At the r²SCAN + spin-orbit coupling level, NbCoRu intermetallic in C2/m shows a magneto-crystalline anisotropy energy density K_MCA of 0.56 MJ/m³ and an E_MCA of 0.15 meV per magnetic atom.

At the r²SCAN + spin-orbit coupling level, MnFeIr4Ga2 intermetallic in P4/mmm shows a magneto-crystalline anisotropy energy density K_MCA of 0.45 MJ/m³, an E_MCA of 0.15 meV per magnetic atom and a magnetocrystalline anisotropy field μ₀H_A of 1.2 T.

According to r²SCAN + spin-orbit coupling, La2FeCo intermetallic in R3m has a magneto-crystalline anisotropy energy density K_MCA of -0.081 MJ/m³ and an E_MCA of -0.026 meV per magnetic atom.

At the r²SCAN + spin-orbit coupling level, FeNiZn intermetallic in I4mm shows a magneto-crystalline anisotropy energy density K_MCA of 0.53 MJ/m³, an E_MCA of 0.12 meV per magnetic atom, a magnetocrystalline anisotropy field μ₀H_A of 1.3 T, a dimensionless magnetic hardness (κ) of 0.81 and a theoretical limit of the magnetic energy product (BH)_max of 201 kJ/m³.